| Crystal | Space group | System | Method | Result |
|---|---|---|---|---|
| W13Co7Ni6 | No. 166 | - | GGA-PBE | magnetic moment 0.1 μB per atom |
| Cd5S3Se2 | I-4m2 | - | HSE | computed band gap 1.9 eV |
| Sr2ZrSnO6 | P4/mmm | - | GGA-PBE | formation energy -2.7 eV per atom |
| Li2FeNi3O8 | No. 166 | +3% strain along [0001], no Poisson relaxation | PET-OMat-S (machine-learned potential) | energy relative to the unstrained cell 5.275 meV/atom; uniaxial stress, positive in tension 5.653 GPa |